Computed values

- clean (111) surface of copper, bis(acetylacetonato)dicarbonylruthenium adsorbed on a full inhibitor layer of aniline (bound by aniline → C6H6N* + ½ H2; 5.4 per nm²), lateral cell area: 1.48 nm²: optB88-vdW//r²SCAN+rVV10 (remark: not checked against measurements) molecular adsorption energy, E(surface + molecule) − E(surface) − E(molecule) -0.71 eV
- amorphous SiO2 with 4.1×10¹⁴ OH/cm², (cyclopentadienyl)tris(dimethylamido)hafnium adsorbed on a full inhibitor layer of (dimethylamino)dimethyl(octyl)silane (bound by SiMe2(nOct)(NMe2) + H* → SiC10H23* + C2H7N; 2.8 per nm²), less one molecule per cell,, lateral cell area: 1.45 nm²: rev-vdW-DF2//r²SCAN+rVV10 (remark: not checked against measurements; a better pose may have been missed; one patch of a glass that a learned potential made; the reference layer relaxed to a lower form; the slab has a lower form) molecular adsorption energy, E(surface + molecule) − E(surface) − E(molecule) -0.77 eV
- clean (110) surface of molybdenum, reaction MoO2Cl2 → MoO2Cl* + Cl* at a full inhibitor layer of hexanethiol (bound by HexSH → C6H13S* + ½ H2; 5.9 per nm²), less one molecule per cell,, 1.54 nm² supercell, gas pressure 10 Pa: transition-state theory on r²SCAN+rVV10 (remark: not checked against measurements; from a constrained structure, not a true saddle; the adsorbed precursor is ionized, so this holds only at about one per cell; the inhibitors move aside, over an unknown barrier; the rate leaves out the wait in a deeper state, so may be far too fast; the reference layer relaxed to a lower form; the top may be a constrained point on the way into the layer; with estimated vibrations) log10 of the net turnover frequency in s⁻¹ at 250 °C, neglecting competing reactions 0.0, log10 of the net turnover frequency in s⁻¹ at 400 °C, neglecting competing reactions -0.1, log10 of the net turnover frequency in s⁻¹ at 550 °C, neglecting competing reactions -0.1
- clean (100)-oriented TiN surface, reaction MoO2Cl2 → MoO2Cl* + Cl* at a full inhibitor layer of benzaldehyde (bound by benzaldehyde → benzaldehyde*; 2.2 per nm²), less one molecule per cell,, lateral cell area: 1.78 nm²: optB88-vdW//r²SCAN+rVV10 (remark: not checked against measurements) saddle-point energy relative to the isolated reactants -3.31 eV, barrier height measured from the adsorbed state 0.99 eV, increase in TS energy caused by the inhibitor, relative to the uninhibited surface, each at its best site 0.17 eV, adsorbed-product state energy with respect to the isolated reactants -3.47 eV
- H/Si0.5Ge0.5(100)-(2×1) (two H per dimer, one on each atom), MoO2Cl2 adsorbed, lateral cell area: 1.22 nm²: optB88-vdW//r²SCAN+rVV10 (remark: not checked against measurements; one random arrangement of the alloy) molecular adsorption energy, E(surface + molecule) − E(surface) − E(molecule) -0.53 eV
- clean CoSi2(111) whose top three atomic planes are Si, Co and Si, in that order, reaction MoCl5 → MoCl4* + Cl* at a full inhibitor layer of aniline (bound by aniline → C6H6N* + H*; 3.6 per nm²), lateral cell area: 1.10 nm²: r²SCAN+rVV10 (remark: not checked against measurements) adsorbed-product state energy with respect to the isolated reactants -2.08 eV
- Si(100)-(2×1), with one OH and one H on each dimer, and every OH on the same side of the row, tricarbonyl(trimethylenemethane)ruthenium adsorbed, 1.18 nm² cell: ωB97M-V//r²SCAN+rVV10 (remark: not checked against measurements) molecular adsorption energy, E(surface + molecule) − E(surface) − E(molecule) -0.61 eV
- clean (110) surface of tungsten, reaction HfCl4 → HfCl3* + Cl* at a full inhibitor layer of CF3C2H4SH (bound by CF3C2H4SH → C3H4SF3* + ½ H2; 6.1 per nm²), 1.48 nm² supercell, gas pressure 10 Pa: transition-state theory on r²SCAN+rVV10 (remark: not checked against measurements; a higher saddle may lie on the way; an inhibitor lifts off the surface, over an unknown barrier; from a constrained structure, not a true saddle; includes a rearrangement of the surface; the inhibitors move aside, over an unknown barrier; the top may be a constrained point on the way into the layer; with estimated vibrations) Ea(from adsorbed state, 250 °C) in the Arrhenius rate law 2.81 eV, log10(ν / s⁻¹) of the reaction out of the adsorbed state at 250 °C 11.3, log10 of the forward rate constant from the adsorbed state (s⁻¹) at 250 °C -15.8, log10 of the reactive sticking probability at 250 °C -29.9
- amorphous HfO2 with 6.7×10¹⁴ OH/cm², Ge2H6 adsorbed, lateral cell area: 1.19 nm²: transition-state theory on optB88-vdW//r²SCAN+rVV10 (remark: not checked against measurements; one patch of a glass that a learned potential made) Arrhenius activation energy of molecular desorption at 250 °C 0.58 eV, base-10 logarithm of the rate constant for desorption of the intact molecule in s⁻¹ at 150 °C 8.5, base-10 logarithm of the rate constant for desorption of the intact molecule in s⁻¹ at 250 °C 9.9, base-10 logarithm of the rate constant for desorption of the intact molecule in s⁻¹ at 350 °C 10.7, base-10 logarithm of the rate constant for desorption of the intact molecule in s⁻¹ at 450 °C 11.3
- hydroxylated hexagonal La2O3(0001), with 10.0 OH per nm², reaction O-H* + MoCl5 → O-MoCl4* + HCl at a full inhibitor layer of aniline (bound by aniline + OH* → C6H6N* + H2O; 3.3 per nm²), 1.20 nm² cell: r²SCAN+rVV10 (remark: not checked against measurements; a surface atom is drawn up, over an unknown barrier; from a constrained structure, not a true saddle; the reference layer relaxed to a lower form; the slab has a lower form; the surface has many forms, and lower ones may exist; the true top may be higher) saddle-point energy relative to the isolated reactants 0.06 eV, increase in TS energy caused by the inhibitor, relative to the uninhibited surface, each at its best site 3.73 eV
- clean (0001) surface of ruthenium, bis(cyclopentadienyl)cobalt adsorbed on a full inhibitor layer of butanethiol (bound by BuSH → C4H9S* + ½ H2; 5.7 per nm²), lateral cell area: 1.57 nm²: rev-vdW-DF2//r²SCAN+rVV10 (remark: not checked against measurements) molecular adsorption energy, E(surface + molecule) − E(surface) − E(molecule) -0.54 eV
- clean (110)-oriented NiAl surface, reaction Ru(tmm)(CO)3 → Ru(CO)3* + tmm* (Ru(tmm)(CO)3 = tricarbonyl(trimethylenemethane)ruthenium), lateral cell area: 0.92 nm²: r²SCAN+rVV10 (remark: not checked against measurements) annealed-surface reaction energy, separated reactants to adsorbed products -1.88 eV